DFT results

Task: estimate the r²SCAN on HSE06 geometries result for V$_{\mathrm{Ga}}$-V$_{\mathrm{N}}$ in wurtzite GaN (P6$_{3}$mc) (charge +3, spin 3/2, about Cs symmetry, nucleus: Ga with 4 N at 1.94 to 1.95 Å, 3.51 Å from the atom with the most spin, mean of 2 alike) (remark: a state with opposed spins is lower; the ground state is unsure).
Answer: net unpaired spin inside the atomic Voronoi polyhedron -0.002 electrons

Task: estimate the r2SCAN meta-GGA result for an O atom (bonded to 1 In and 4 Zn; to 1 In and 3 Zn without the defect; 3.06 Å from the defect) at an O vacancy holding one H (charge -1; as H on metal; the missing O was bonded to 3 In and 1 Zn; nearest metals In at 2.0 Å, In at 2.1 Å, Zn at 2.3 Å, In at 2.5 Å and Zn at 3.3 Å) in a-In–Ga–Zn–O with cation ratio In:Ga:Zn = 2:1:1 (remark: such values missed their lab check; a learned potential made the glass; it may ionize in a larger cell; metals trap two of the electrons, and in HSE06 such forms are almost never as stable as charge +1; includes a lasting rearrangement of the glass).
Answer: ¹⁷O QCC (C_Q) 1.80 MHz and electric field gradient asymmetry parameter 0.22

Q: What does PBEsol + Kubo-Greenwood give for silicon atoms randomly occupying ruthenium lattice sites in Ru$_{2}$Si (Pnma) (9% of Ru sites, equivalent to 6.2 per 100 total lattice sites, no thermal vibrations, isotropic average) (remark: not checked against measurements)?
A: The residual resistivity ρ$_{0}$ is 178 μΩ·cm and the concentration-normalised residual resistivity of the defects is 28 μΩ cm per % of sites.

Task: estimate the HSE06 (partly with r²SCAN force constants) + T-matrix and Boltzmann transport result for the point defect Al$_{\mathrm{Hf}}$ in monoclinic HfO$_{2}$ (P2$_{1}$/c) (+1 charge state, excluding phonon scattering by free carriers, isotropic average) (remark: the same calculation in r2SCAN missed its lab check on dopants that give free carriers; the defect's scattering is probably a little low; the host's anharmonic force constants fit less well than usual; rough, as a distortion around the defect is nearly unstable).
Answer: critical defect concentration for a 10% drop in κ$_{L}$ at 300 K 2.1e+19 cm⁻³ and critical defect concentration for a 50% drop in κ$_{L}$ at 300 K 3.3e+20 cm⁻³

Task: estimate the transition-state theory on optB88-vdW//r²SCAN+rVV10 result for the reaction HfCp(NMe2)3 → Hf(C5H5)(NMe2)2* + NMe2* (HfCp(NMe2)3 = (cyclopentadienyl)tris(dimethylamido)hafnium) at a full inhibitor layer of 3-hexyne (bound by hexyne → C6H9* + ½ H2; 3.4 per nm²) on clean W(110) surface (in-plane cell area 1.48 nm², pressure of the gas 10 Pa) (remark: not checked against measurements; from a constrained structure, not a true saddle; the final products' energy is unknown; the inhibitors move aside, over an unknown barrier; with estimated vibrations).
Answer: log10(net TOF / s⁻¹) at 150 °C, without competing reactions -54.5, log10(net TOF / s⁻¹) at 250 °C, without competing reactions -45.4 and log10(net TOF / s⁻¹) at 350 °C, without competing reactions -39.3

Q: What does r²SCAN with HSE06 band edges give for the point defect C$_{\mathrm{La}}$ in A-La$_{2}$O$_{3}$ (remark: a further charge may be stable; this method missed its lab check)?
A: The maximum stable charge state is 1 e and the minimum stable charge state is -1 e.

Task: estimate the rev-vdW-DF2 result for CO$_{2}$ surface species on an MoSi$_{2}$(112) slab (tetragonal, Si-terminated) (remark: this method missed its lab check on binding energies).
Answer: Gibbs adsorption energy within the harmonic approximation at 200 °C and 10 Pa 0.35 eV, Gibbs adsorption energy within the harmonic approximation at 300 °C and 10 Pa 0.61 eV and Gibbs adsorption energy within the harmonic approximation at 400 °C and 10 Pa 0.86 eV

Q: What does r²SCAN ΔSCF on r²SCAN+rVV10 geometries give for fluorinated anatase TiO2(101), with 5.2 terminal F and 5.2 bridging F per nm² (remark: its lab check passed, but had no case like this; its calibration, in a metal, may not carry over)?
A: The E$_{B}$(Ti 2p3/2) (interior site ~8 Å deep, E$_{vac}$ = 0, calibrated to one experimental line) is 465.16 eV.

Q: What does r2SCAN meta-GGA give for a Zn atom (bonded to 4 O; 3.78 Å from the defect) at an O vacancy (charge 0; the missing O was bonded to 1 In, 2 Ga and 1 Zn; nearest metals Ga at 1.6 Å, In at 1.7 Å, Ga at 2.1 Å, Zn at 2.5 Å and Zn at 3.6 Å) in amorphous In-Ga-Zn oxide (In:Ga:Zn = 1:2:1) (remark: not checked against measurements; a learned potential made the glass; with the core hole its sign may differ)?
A: The initial-state Zn 1s core-level binding energy shift relative to the Zn average in the defect-free film is 0.32 eV and the initial-state Zn 1s core-level binding energy shift relative to the same atom in the defect-free structure is 0.00 eV.

Task: estimate the ωB97M-V//ωB97X-D3(BJ) result for IrOBr⁻ formation by electron attachment to gas-phase IrOBr$_{2}$ with loss of a neutral bromine atom (remark: not checked against measurements; includes a large, rough spin-orbit shift; a ground state's spin is unsure).
Answer: minimum energy thermochemically required for the reaction at 0 K -0.22 eV

Q: What does LAK on r²SCAN geometries give for an O atom (bonded to 1 In and 2 Ga; 2.92 Å from the defect) at an O vacancy holding one H (charge +1; as H on metal; the missing O was bonded to 3 In and 1 Ga; nearest metals Ga at 1.9 Å, In at 2.5 Å, In at 2.5 Å, In at 2.6 Å and Ga at 3.3 Å) in reduced-density amorphous InGaZnO$_{4}$ (ρ = 5.53 g cm⁻³) (remark: such values missed their lab check; a learned potential made the glass)?
A: The ¹⁷O QCC (C_Q) is 4.13 MHz.

Q: What does RPBE//rev-vdW-DF2 give for the reaction Mo((CH3)3CN)(N(CH3)2)* → Mo((CH3)3CN)* + N(CH3)2* on Mo(110)?
A: The barrier height from the adsorbed reactant to the transition state is 0.73 eV.

Task: estimate the transition-state theory on optB88-vdW//r²SCAN+rVV10 result for the reaction C2H2N3* + H* → triazole at a full inhibitor layer of 1,2,4-triazole (bound by triazole + NH2* → C2H2N3* + NH3; 3.4 per nm²) on NH$_{2}$/NH-terminated amorphous Si$_{3}$N$_{4}$ (4.3 NH$_{2}$/nm², 4.3 NH/nm²) (in-plane cell area 1.16 nm²) (remark: r2SCAN+rVV10 missed its lab check on layers' densities and losses; a higher saddle may lie on the way; its edge-sharing tetrahedra may be unusually reactive; one patch of a glass that a learned potential made; the loss may only thin the layer; the slab has a lower form).
Answer: log10(net TOF / s⁻¹) at 150 °C, without competing reactions -24.9, log10(net TOF / s⁻¹) at 250 °C, without competing reactions -16.8, log10(net TOF / s⁻¹) at 350 °C, without competing reactions -11.3 and log10(net TOF / s⁻¹) at 450 °C, without competing reactions -7.3

Q: What does ωB97M-V//ωB97X-D3(BJ) give for the gas-phase dissociation Nb(NtBu)(OH)3⁻ → Nb(NtBu)(OH)2⁻ + OH (remark: not checked against measurements)?
A: The dissociation energy D_0 is 4.27 eV.

Q: What does r²SCAN-D4//ωB97X-D3(BJ) give for the electron-induced heterolytic cleavage TiO(OH) → Ti(OH)⁺ + O⁻ in the gas phase (remark: not checked against measurements; an electronic state is unsure)?
A: The minimum energy thermochemically required for the reaction at 0 K is 11.99 eV.

Q: What does harmonic transition-state theory on optB88-vdW//rev-vdW-DF2 give for the elementary step CH$_{3}$N* → CH$_{2}$N* + H* on the Ru/Si-terminated (110) surface of RuSi in the CsCl structure type (remark: the same calculation in rev-vdW-DF2 missed its lab check on barriers)?
A: The log₁₀ of the forward rate constant k$_{f}$ (s⁻¹) at 200 °C is 3.7, the log₁₀ of the forward rate constant k$_{f}$ (s⁻¹) at 300 °C is 5.3, the log₁₀ of the forward rate constant k$_{f}$ (s⁻¹) at 400 °C is 6.4 and the log10 of the reverse rate constant in s⁻¹ at 300 °C, per site at unit coverages is 6.9.

Q: What does optB88-vdW//rev-vdW-DF2 give for the transfer of one hydrogen atom from adsorbed MoO(NH$_{3}$)(OH) to the Mo/N-terminated β-Mo$_{2}$N(001) surface to leave adsorbed MoO$_{2}$(NH$_{3}$) (remark: this method puts whole depositions too far uphill)?
A: The reaction energy for separately adsorbed reactants and products is -0.57 eV.

Task: estimate the ωB97X-D3(BJ) result for the vapor-phase conversion of CuCl into CuH(CH$_{3}$)Cl via CH$_{4}$ oxidative addition.
Answer: Hirshfeld charge of Cu in the first reactant 0.42 e, length of the reacting C–H bond in the second reactant 1.10 Å, C–H Mayer bond order in the second reactant (reacting bond) 1.00 and Hirshfeld charge of the carbon atom in the second reactant -0.17 e

Q: What does PBE0-D3(BJ)//ωB97X-D3(BJ) give for gas-phase negative ion formation via e⁻ + MoO$_{2}$H → MoO$_{2}$ + H⁻ (remark: not checked against measurements)?
A: The minimum energy thermochemically required for the reaction at 0 K is 2.34 eV.

Task: estimate the r²SCAN-D4//ωB97X-D3(BJ) result for gaseous Ni(CO)(PMe3) (name: carbonyl(trimethylphosphine)nickel) (remark: not checked against measurements; the double hybrid and the other functionals disagree).
Answer: ionisation energy (vertical) 6.72 eV and AIE 6.64 eV

Q: What does r²SCAN ΔSCF on r²SCAN+rVV10 geometries give for an F atom (in ClF; bonded to Cl) of reacted ClF3 (split into ClFO (with O from the slab, with no bond to the surface) and 2 × F (on Si)) on dehydrated a-SiO$_{2}$ surface carrying free OH groups (1.4 per nm²) alongside strained, exposed Si atoms (adsorbed at a surface density of 0.69 × 10¹⁴ per cm²) (remark: not checked against measurements; one small patch, and a learned potential made the glass; the surface is metastable, as it has a lower form; other products may be lower)?
A: The initial-state part of the F 1s shift (relative to F bonded to Cl in gaseous ClF3, the mean over its unlike such atoms) is 0.53 eV.

Q: What does r²SCAN-D4/SMD//B3LYP-D4 give for the aqueous cleavage of the Si-O bond of Si(OH)2-O in the ring Si(OH)2O(Si(OH)2O)3 (a cluster model of SiO2) by HF (associative pathway, 3 additional explicit waters, etchant concentration 1 mol/L) (remark: this method missed its lab check; in ωB97M-V/SMD it lies below a neighboring minimum, so is no barrier from that side)?
A: The TS2 free energy referenced to the free reactants (H-transfer step, T = 25 °C) is 19.7 kJ mol⁻¹ and the relative Gibbs energy of the third transition state (hydrogen transfer, 25 °C, separated reactants = 0) is 23.7 kJ mol⁻¹.

Task: estimate the RPBE result for fcc Pb (remark: not checked against measurements; the lattice has imaginary phonons at 295 K in one or more functionals).
Answer: squared intraband plasma frequency in energy units, ħ²ω_p² 75.1 eV²

Task: estimate the HSE06 + Boltzmann transport with a constant mean free path result for Pt$_{2}$Ca$_{5}$ (C2/c) (structure optimized with r2SCAN, axes chosen so that a > c > b) (remark: not checked against measurements).
Answer: transverse ordinary magnetoresistance Δρ/ρ$_{0}$ (three-axis mean, B × mean free path = 100 T·nm) 4.0 %, transverse ordinary magnetoresistance Δρ/ρ$_{0}$ (three-axis mean, B × mean free path = 1000 T·nm) 85 %, orbital Δρ$_{∥}$/ρ$_{0}$ averaged over three axes at Bℓ = 100 T·nm 2.5 % and orbital Δρ$_{∥}$/ρ$_{0}$ averaged over three axes at Bℓ = 1000 T·nm 49 %

Task: estimate the transition-state theory on optB88-vdW//r²SCAN+rVV10 (no better than guessing on published processes) result for the initial uptake of (diisopropylamino)silane after the inhibitor (dimethylamino)trimethylsilane (100 Pa; a layer with a one-molecule gap in each cell wherever it stays) on bare Ru(0001) surface versus an amorphous Si$_{3}$N$_{4}$ surface with 4.3 NH$_{2}$ per nm² and 4.3 NH per nm² (p$_{precursor}$ = 10 Pa) (remark: r2SCAN+rVV10 missed its lab check on sticking probabilities; first steps on ideal surfaces, not a film's selectivity; one patch of a glass that a learned potential made; the slab has a lower form; this approach missed its lab check on selectivity; uptake on Ru(0001) may be too high; uptake on Si3N4 may be too low).
Answer: log10 of the relative uptake rate on Ru(0001) versus Si$_{3}$N$_{4}$ at 150 °C 11.4, log10 of the relative uptake rate on Ru(0001) versus Si$_{3}$N$_{4}$ at 250 °C 10.4 and log10 of the relative uptake rate on Ru(0001) versus Si$_{3}$N$_{4}$ at 350 °C 9.8

Q: What does rev-vdW-DF2//r²SCAN+rVV10 give for CF$_{2}$ on hydroxylated wurtzite ZnO(0001) (5.6 bridging OH/nm²) (coverage 0.92 per nm², reacted: split into CF (on O and Zn) and F (on Zn), 1 C-F bond opened) (remark: not checked against measurements; the slab has an unscreened polarization field; other products may be lower)?
A: The reactive adsorption energy relative to the gas-phase molecule (negative = exothermic) is -3.62 eV.

Task: estimate the PBE0-D3(BJ)/SMD//B3LYP-D4 result for the aqueous-phase attack of the H$_{2}$PO$_{4}$⁻ ion that cleaves the Si–N bond of Si(NHSiH$_{3}$)$_{2}$F-NHSiH$_{3}$ (a cluster representing silicon nitride) (associative pathway, 3 additional explicit waters, etchant concentration 1 mol/L) (remark: this method missed its lab check; the change with temperature is unreliable; ωB97M-V's Si-N barriers are far below those from measured etch rates).
Answer: lg(k/s⁻¹) per bond from Eyring theory at 80 °C and c(etchant) = 1 mol/L 5.4 and lg(k/s⁻¹) per bond from Eyring theory at 160 °C and c(etchant) = 1 mol/L 4.8

Task: estimate the PW6B95-D3(BJ)//ωB97X-D3(BJ) result for the gas-phase ligand exchange Ru(C2H5)Cp(CO)2 + Al(CH3)2Cl → RuCpCl(CO)2 + Al(C2H5)(CH3)2 (remark: not checked against measurements).
Answer: 298 K reaction enthalpy 86.5 kJ mol⁻¹

Q: What does LC-ωPBE-D3(BJ)/SMD//B3LYP-D4 with no outer waters give for the aqueous conversion of [Cu(C3H3O4)(H2O)2] (distorted T-shaped, singlet, ligand bound by 1 carboxyl O, protonated at carboxyl O) to [Cu(C3H3O4)(H2O)3] (tetrahedral, singlet, ligand bound by 1 carboxyl O, protonated at carboxyl O) (balanced by liquid water; ligand, in any protonation state: malonate) (remark: not checked against measurements)?
A: The standard Gibbs energy difference (products − reactants) at 25 °C is 14.5 kJ mol⁻¹.

Q: What does rev-vdW-DF2 on r²SCAN+rVV10 geometries give for one Zr atom on a free-standing trigonal-prismatic (1H) MoS$_{2}$ monolayer with two adjacent S top-bottom pairs missing (remark: the same calculation in r2SCAN+rVV10 missed its lab check; a lower state that displaces an atom of the sheet isn't counted)?
A: The binding energy at the most stable site, relative to the free atom (positive = bound) is 7.02 eV and the ΔE at the most stable site, relative to an adatom on the defect-free sheet is -3.61 eV.

Task: estimate the rev-vdW-DF2 result for antifluorite Ir$_{2}$P (remark: not checked against measurements).
Answer: Δ$_{f}$H at T = 298 K, harmonic, referenced to Ir(s) + black P -0.351 eV/atom

Task: estimate the PBEsol + Boltzmann transport with a constant mean free path result for RhBaGe$_{3}$ (I4mm) (structure optimized with r2SCAN) (remark: the same calculation in r2SCAN missed its lab check; a component's sign depends on the scattering that is assumed).
Answer: low-field Hall coefficient R$_{0}$ for H ∥ a at T = 295 K -0.597 ×10⁻¹⁰ m³/C, initial slope dρ_H/dB of the ordinary Hall resistivity at 295 K for B ∥ c (negative if electron-like) 2.23 ×10⁻¹⁰ m³/C and direction-averaged initial slope dρ_H/dB of the ordinary Hall resistivity at 295 K (negative if electron-like) 0.345 ×10⁻¹⁰ m³/C